PBE+D4 predicts that Ag2HIO (space group Pnma) (remark: doubtful: it includes the strain energy of another functional's geometry) has an E_form of -0.4 eV atom⁻¹.

DFT (LDA) predicts that La2LuAlO6 (space group R-3) has an E_form of -3.8 eV atom⁻¹.